r2SCAN run on 3C-SiC (F-43m), Co_i, charge state +1, 2 unpaired electrons finished: nearest-neighbor Co–C distance = 1.82 Å, spring constant for stretching between cobalt and the closest carbon atom = 15.5 eV/Å², 2nd to 4th shortest Co–C interatomic distance = 2.03 Å, k_stretch(Co–C) for the 2nd–4th closest C atoms to Co = 10.1 eV/Å², radial distance R of the 3 nearest Si atoms from Co = 2.23 Å, Co–Si stretching force constant for the 3 nearest Si neighbors = 7.2 eV/Å²